{"formula": "ordered Hf0.5Zr0.5O2", "sg": "Pc", "case": "substitutional lanthanum impurity at the zirconium site complexed with a substitutional titanium impurity at the hafnium site, polar orthorhombic phase, alternating Hf/Zr (001) layers, charge state 0, S = 1/2, approximately C1 symmetry", "xc": "DD-PBE0 on HSE06 geometries", "remark": "a lower, rearranged state exists", "net spin on all the Hf atoms [electrons]": 0.00, "net spin on all the La atoms [electrons]": 0.02, "net spin on all the O atoms [electrons]": 1.03, "net spin on all the Ti atoms [electrons]": -0.02, "net spin on all the Zr atoms [electrons]": -0.02}
{"formula": "single Ge vacancy in the near-interface region of Al2O3 on (001)-oriented Ge", "case": "at a depth of 7.6 Å in the Ge from interface 1, between its upper (001) surface and Al2O3, site bound to 4 Ge", "xc": "DFT-HSE06", "remark": "one site in one model", "net spin moment (charge state -1) [μB]": 1, "shortest distance across the vacancy, Ge-Ge (charge state -1) [Å]": 3.16, "largest Hirshfeld spin of one atom, on Ge (charge state -1) [μB]": 0.17}
{"formula": "the reaction Ru(chd)(CO)3* → Ru(cyclo[CH2CHCHCHCHCH])(CO)3* + H* on Ru(0001) precovered with 3.8 CO per nm²", "case": "1.59 nm² cell, chd: 1,3-cyclohexadiene", "xc": "harmonic transition-state theory on rev-vdW-DF2", "remark": "this method missed its lab check on clean surfaces' barriers; may be too fast, as any rise to the separated fragments isn't counted", "log10 of the forward rate constant in s⁻¹ (200 °C)": 4.3, "log10 of the forward rate constant in s⁻¹ (300 °C)": 6.1, "log10 of the forward rate constant in s⁻¹ (400 °C)": 7.3, "log10 of the reaction probability per collision from the gas (300 °C, if the layer doesn't block it)": 0.0}
{"formula": "clean (10-10) surface of GaN", "case": "F atom (in F3S; bonded to S; F-S 1.56 Å; one of 2 alike) of reacted SF6 (split into F3S (on N), F (on N) and 2 × F (on Ga)), 1.01 nm⁻² coverage", "xc": "r2SCAN on r2SCAN+rVV10 geometries", "remark": "other products may be lower; less sure, as electrons probably drifted into a level that the hole pulls down", "Bader charge of F (with the core hole, counting its charge) [e]": 0.02, "adsorbate's gain of Bader electrons with the core hole (which overstates the charge transfer)": 0.34}
{"formula": "substitutional Ir on the Ta site in amorphous TaC", "case": "site average", "xc": "PBEsol on r2SCAN geometries", "remark": "not checked against measurements; a learned potential made the glass; some hops don't start from their lowest state; some hops differ from the host atom's; only 2 sites gave a value; sites were chosen for an easy hop of the host's atom", "binding energy to a neighbouring Ta vacancy (positive if they attract) [eV]": -0.20, "activation energy of the vacancy hop relative to Ta's own (barrier difference less binding) [eV]": -0.80}
{"formula": "As vacancy near the As-terminated In0.5Ga0.5As(001)/Al2O3 interface", "case": "1.1 Å into the In0.5Ga0.5As from interface 1, the upper As-terminated (001) face of In0.5Ga0.5As against Al2O3, at a site bonded to 1 Al + 1 Ga + 1 In", "xc": "TASK", "remark": "one site in one model; shallow levels aren't counted", "stable charge across the gap of In0.5Ga0.5As [e]": 1}
{"formula": "SiCl4(a) → SiCl3(a) + Cl(a) on Si-terminated TaSi2(10-12) predosed to a coverage of 15.7 F atoms/nm²", "case": "supercell area of 1.53 nm²", "xc": "optB88-vdW//rev-vdW-DF2", "remark": "the same calculation in rev-vdW-DF2 missed its lab check on clean surfaces' barriers; the surface itself rearranges; the layer rearranges into a lower form than its reference; the layer has a lower arrangement that the search missed; the barrier may be far too high, as the path may not begin at the reactant's lowest pose; counts from the reactant's rearranged layer; the top may be too high, as its layer is in a higher form than the reactant's; the search may have missed a lower arrangement of the layer; may include a further rebuilding of the surface", "activation barrier from the adsorbed reactant [eV]": 2.02}
{"formula": "gas-phase dissociative electron attachment e⁻ + Sc(OH)(OiPr)2 → Sc(OiPr)2⁻ + OH", "xc": "r2SCAN-D4//ωB97X-D3(BJ)", "remark": "not checked against measurements", "thermochemical threshold energy at 0 K [eV]": 4.74}
{"formula": "O vacancy close to the GaN(0001)/Al2SiO5 interface", "case": "1.1 Å into the amorphous Al2SiO5 from interface 2, the N face, (000-1), of GaN against Al2SiO5, at a site bonded to 2 Al + 1 Si, Fermi level at the VBM of GaN, against O2 molecules", "xc": "DFT-r2SCAN", "remark": "one site in one model; a lower structure may be missing; not checked against measurements", "formation energy (charge +2) [eV]": 1.99}
{"formula": "amorphous In-Ga-Zn oxide (In:Ga:Zn = 4:1:1)", "case": "O atom (bonded to 3 In; to 4 In without the defect; 2.81 Å from the defect) at interstitial H (charge -1; as a hydroxyl; nearest metals Ga at 2.4 Å, In at 2.7 Å, In at 2.7 Å, In at 2.9 Å and In at 3.1 Å)", "xc": "LAK on r2SCAN geometries", "remark": "such values missed their lab check; a learned potential made the glass; metals trap two of the electrons, and in HSE06 such forms are almost never as stable as charge +1; includes a lasting rearrangement of the glass", "quadrupole coupling C_Q of ¹⁷O [MHz]": -2.34}
{"formula": "pristine (010) facet of Pnma NiSi (smallest lattice constant b)", "case": "C atom (bonded to 3 H and C; one of 2 alike) of intact adsorbed ZnEt2, 0.44 nm⁻² coverage", "xc": "r2SCAN ΔSCF on r2SCAN+rVV10 geometries", "remark": "its lab check passed, but had no case like this; the thin slab distorts; the surface is metastable, as it has a lower form; at best metastable, as a reacted form is lower", "core-level C 1s binding energy (from the Fermi level, calibrated to one measured line) [eV]": 284.05}
{"formula": "amorphous gallium zinc oxide with an atomic Ga:Zn ratio of 5:1", "case": "Ga atom (bonded to 4 O; 3.96 Å from the defect) at an O vacancy (charge 0; the missing O was bonded to 3 Ga; nearest metals Ga at 1.4 Å, Ga at 1.6 Å, Ga at 2.0 Å, Ga at 2.8 Å and Zn at 3.1 Å)", "xc": "LAK on r2SCAN geometries", "remark": "such values missed their lab check; a learned potential made the glass", "quadrupole coupling C_Q of ⁷¹Ga [MHz]": 17.4}
{"formula": "polar orthorhombic hafnia", "sg": "Pca2_1", "case": "substitutional fluorine impurity at the oxygen site complexed with a substitutional fluorine impurity at the oxygen site, charge -1, spin 1/2, on the O site with 3 Hf at a mean 2.10 Å and the O site with 4 Hf at a mean 2.18 Å, about C1 symmetry, nucleus: F with 3 Hf at 2.19 to 2.35 Å, 1 F at 2.24 Å and 3 O at 2.40 to 2.47 Å, part of the defect, 5.13 Å from the atom with the most spin", "xc": "DD-PBE0 on HSE06 geometries", "remark": "this charge is never the stable one; the electron may be partly the host's own", "isotropic ¹⁹F hyperfine coupling a [MHz]": -0.36, "axial ¹⁹F hyperfine coupling b (A∥ = a + 2b) [MHz]": -0.73, "net spin on the atom (in its Voronoi cell) [electrons]": 0.001}
{"formula": "aqueous SiF3-OSi(OH)3 + HF reaction (Si–O cleavage, SiO2 cluster model)", "case": "no further explicit solvent waters, etchant at 1 M, associative pathway", "xc": "DLPNO-CCSD(T)/CBS//B3LYP-D4 plus ωB97M-V/SMD solvation", "remark": "this method missed its lab check; the change with temperature is unreliable", "log10 of the Eyring rate per bond in s⁻¹ (80 °C, 1 mol/L of etchant)": -5.1}
{"formula": "bilayer of GaSe-type Ga2SSe (S-Ga-Ga-Se from the bottom) on GaS sliding from AbbA BaaB to AbbA CbbC stacking", "case": "atomic planes listed from the bottom, A/B/C for anions, layers strained to share one in-plane unit cell", "xc": "rev-vdW-DF2", "remark": "not checked against measurements; sensitive to the choice of valence shells", "interlayer binding energy (in AbbA CbbC stacking) [meV/Å²]": 15.68, "sliding barrier (out of AbbA CbbC stacking) [meV per unit cell]": 15.04, "sliding barrier per area (out of AbbA CbbC stacking) [meV/Å²]": 1.308, "sliding barrier (out of AbbA BaaB stacking) [meV per unit cell]": 12.85, "peak interlayer shear stress (out of AbbA CbbC stacking) [MPa]": 318}
{"formula": "bare (100) surface of TiN", "case": "ordered monolayer of the carboxylic acid C12H25NO2 (R-COOH → RCOO* + ½ H2, R = 11-aminoundecyl)", "xc": "rev-vdW-DF2", "remark": "not checked against measurements; a small difference, which magnifies errors", "reaction energy per added molecule (on going from 3.20 to 3.74 per nm², negative if favourable) [eV]": -3.7, "reaction energy per added molecule (on going from 3.74 to 4.48 per nm², negative if favourable) [eV]": -3.3}
{"formula": "single Zr adatom on clean tetragonal W2N(001) (β-Mo2N structure)", "xc": "rev-vdW-DF2", "remark": "the same calculation in r2SCAN+rVV10 missed its lab check on metal adatoms; the surface is metastable, as it has a lower form", "adsorption energy from the free atom (negative if bound) [eV]": -6.257}
{"formula": "the aqueous cleavage of the Si-H bond of SiH(GeH3)2-H (a cluster model of SiGe) by NH2O⁻", "case": "3 further explicit waters, etchant at 1 mol/L, associative path", "xc": "ωB97M-V/C-PCM//B3LYP-D4", "remark": "this method missed its lab check", "Gibbs energy barrier at 25 °C (largest rise from the reactants or any minimum reached first) [kJ/mol]": 75.1, "log10 of the Eyring rate per bond in s⁻¹ (25 °C, 1 mol/L of etchant)": -0.4}
{"formula": "HfN", "sg": "Fm-3m", "case": "free-standing 1.8 nm thick (100) film, 8 atomic layers", "xc": "RPBE on rescaled r2SCAN geometries", "remark": "not checked against measurements", "excess energy over the bulk crystal (0 K) [eV/atom]": 0.101, "excess energy per nominal surface area (0 K) [J/m²]": 1.25}
{"formula": "a shorted capacitor of wurtzite Al0.86Sc0.14N (0001) between Nb-ended NbN(111) electrodes", "case": "8 cation planes thick, ordered alloy with zigzag chains of the rarer cation, rock-salt NbN strained to fit the film, abrupt single-domain model", "xc": "r2SCAN+rVV10", "remark": "not checked against measurements", "out-of-plane zero-field polarization of the structure in the film's middle (counted from the layered hexagonal structure) [μC/cm²]": 127.4, "electric displacement field in the film's middle [μC/cm²]": 130.1, "out-of-plane strain in the film's middle (relative to the bulk at the same in-plane lattice) [%]": 0.4, "mean out-of-plane polar cation-anion offset in the bulk [Å]": 0.56}
{"formula": "Nb2O5 with an amorphous structure", "case": "one N2 molecule, at one cell's bottleneck, in a ring of 7 Nb and 7 O atoms, centred 1.93 Å from the nearest atom of the undisturbed glass, closest contact N to O 2.31 Å", "xc": "r2SCAN+rVV10", "remark": "a learned potential made the glass; bonds of the glass change", "length of the hop over the barrier [Å]": 7.7, "largest net move of an atom of the glass in the hop over the barrier [Å]": 0.5, "barrier of that single hop from its shallower side (at coarser settings) [eV]": 0.51, "barrier of that single hop from its deeper side (at coarser settings) [eV]": 2.19}
{"formula": "C2H2* on Al/Co-terminated CoAl(110) precovered with 4.4 AlCl/nm²", "case": "supercell area of 0.91 nm²", "xc": "rev-vdW-DF2", "remark": "this method missed its lab check on clean surfaces", "adsorption energy (negative if bound) [eV]": -3.07, "change in adsorption energy from the clean surface (positive if weaker) [eV]": -0.01}
{"formula": "Rh(C2H4)2(acac) adsorbate on Rh(211) in the presence of 11.2 pre-adsorbed H atoms per nm²", "case": "1.78 nm² cell, acac: acetylacetonate", "xc": "rev-vdW-DF2", "shortest bond from adsorbate Rh to surface Rh [Å]": 2.80, "shortest bond from adsorbate C to surface Rh [Å]": 2.19, "shortest bond from adsorbate O to surface Rh [Å]": 2.09, "longest Rh-C bond length within the adsorbate [Å]": 2.16, "longest C-C bond length within the adsorbate [Å]": 1.50, "longest Rh-O bond length within the adsorbate [Å]": 2.10}
{"formula": "GaMe3 adsorbed on bare monoclinic WO3(001)", "case": "undissociated, 0.92 molecules/nm²", "xc": "r2SCAN+rVV10", "remark": "at best metastable, as a reacted form is lower in r2SCAN+rVV10", "net Bader charge on the adsorbate [e]": 0.09, "vacuum level shift on adsorption [eV]": -0.04}
{"formula": "glassy InGaZnO4", "case": "Zn atom (bonded to 4 O; to 5 O without the defect; 2.41 Å from the defect) at an O vacancy with one H 2.3 Å away (charge +1; as H on metal; the missing O was bonded to 1 In, 1 Ga and 2 Zn; the metals nearest to the vacant site are Ga at 2.0 Å, Zn at 2.2 Å, Zn at 2.4 Å, In at 3.0 Å and Ga at 3.1 Å)", "xc": "LAK on r2SCAN geometries", "remark": "such values missed their lab check; a learned potential made the glass", "quadrupole coupling C_Q of ⁶⁷Zn [MHz]": 28.5}
{"formula": "gas-phase formation of In(OH)3 and HF from In(OH)2F and H2O by protonolysis", "xc": "PW6B95-D3(BJ)//ωB97X-D3(BJ)", "reaction enthalpy at 298 K [kJ/mol]": 32.0}
{"formula": "pseudomorphic Al0.25Ga0.75N layer on a GaN(0001) substrate", "case": "Ga atom (bonded to 3 N at 1.94 Å; 2.0 Å from the defect's centre; 6.1 Å into the Al0.25Ga0.75N from the interface at the N face (000-1) of GaN) at an N vacancy (charge +1; 6.1 Å into the Al0.25Ga0.75N from the interface at the Ga face (0001) of GaN) in a stack", "xc": "DFT-HSE06", "remark": "one small model of the interface; the alloy is an ordered stand-in", "intrinsic-atomic-orbital (IAO) charge of Ga (ground state) [e]": 0.67}
{"formula": "cubic diamond (carbon)", "case": "indium substitutional, charge +1, spin 1, about C3v symmetry, nucleus: C with 4 C at 1.52 to 1.55 Å, 2.28 Å from the atom with the most spin, mean of 6 alike", "xc": "r2SCAN on HSE06 geometries", "remark": "in a test radical the isotropic part was over 25% off the all-electron value", "isotropic ¹³C hyperfine coupling a [MHz]": 12.3, "axial ¹³C hyperfine coupling b (A∥ = a + 2b) [MHz]": 2.80}
{"formula": "amorphous In-Ga-Zn oxide (In:Ga:Zn = 2:1:1)", "case": "O atom (bonded to 3 Ga; 3.51 Å from the defect) at an O vacancy (charge +2; the missing O was bonded to 2 Ga and 1 Zn; nearest metals Ga at 1.8 Å, Zn at 1.9 Å, Ga at 2.7 Å, Ga at 2.7 Å and Ga at 3.4 Å)", "xc": "DFT-r2SCAN", "remark": "not checked against measurements; a learned potential made the glass; without the cell's charged background, about 0.2 eV higher per unit of positive charge; with the core hole its sign may differ", "initial-state O 1s binding-energy shift (relative to its element's mean in the defect-free film) [eV]": 0.32, "initial-state O 1s binding-energy shift (relative to the same atom without the defect) [eV]": -0.12}
{"formula": "ZB AlN containing 16.7% lithium and 16.7% phosphorus (cation basis)", "case": "fully relaxed, single Al32Li8P8N48 SQS", "xc": "DFT (LDA)", "remark": "not checked against measurements", "energy relative to the wurtzite phase [meV per formula unit]": -47.2}
{"formula": "c-indium(III) oxide", "case": "nitrogen at an interstitial site, M_tot = 1 μ_B at q = +2, M_tot = 2 μ_B at q = +1", "xc": "DD-r2SCAN", "remark": "one vibration describes it poorly; from an extrapolated curve; such values missed their lab check", "Huang Rhys factor (charge +2, from the geometry of charge +1)": 38, "Huang Rhys factor (charge +1, from the geometry of charge +2)": 64}
{"formula": "Cu", "sg": "Fm-3m", "case": "Mn-O pair (Mn on Cu's site and interstitial O), 108-site supercell, 1.85 Å apart, sharing 3 host neighbours, O beside 3 Cu", "xc": "DFT-r2SCAN", "remark": "not checked against measurements", "binding energy (positive if they attract) [eV]": 0.100}